Computed values

According to LAK, Ge4SiSn(100) [I-4m2, tetragonal] (film thickness: 8.2 Å, termination: H) (remark: doubtful: it includes the strain energy of another functional's geometry) has a surface energy referenced to the bulk and molecular H2 of 0.221 J/m2.